DFT results

crystal & symmetry & experimental value & theory & remark & E_f [eV atom⁻¹] \\
\hline
GaAl4As5 & I-4 & - & MACE-MPA-0+D3(BJ) (machine-learned potential) & - & -0.40 \\
monoclinic CuF2 & - & formation enthalpy = -542.7 kJ/mol (298 K) & PET-MAD-S 1.6 (machine-learned potential) & - & -1.71 \\
Ta2WMoAl12 & Pmmm & - & DFT (PBE) & doubtful: it includes the strain energy of another functional's geometry & -0.25 \\
Zr2CN & P4/mmm & - & DFT (PBEsol) & - & -1.48 \\